## Pd₁₂Ga₃Sn (P4/mmm)
r²SCAN results
Pd 4d electron count per atom (filled states): 9.3
Pd 4d-band center vs. EF (occupied states): -2.69 eV
Ga 4s electron count per atom (filled states): 1.2
Ga 4s-band center vs. EF (occupied states): -6.43 eV
Ga 4p electron count per atom (filled states): 1.9
Ga 4p-band center vs. EF (occupied states): -3.82 eV

## Ba₂YAuO₆ (Fm-3m)
r²SCAN results
B/G: 1.77
longitudinal elastic wave velocity (vl): 5.80 km s⁻¹
sound velocity vT (shear mode): 3.30 km s⁻¹
average speed of sound: 3.66 km s⁻¹
θ_Debye: 445 K
κ_min: 1.1 W/m-K